Computed values

## Sr4O3 (Pm-3m)
r2SCAN+rVV10 results
density: 4.67 g/cm³
energy above competing phases: 121 meV/atom
cohesive energy: 4.82 eV/atom
states at Fermi level: 0.12 per eV per atom

## Sc₃ZrP₄ (Pm-3m)
r²SCAN results
theoretical band gap: 0.00 eV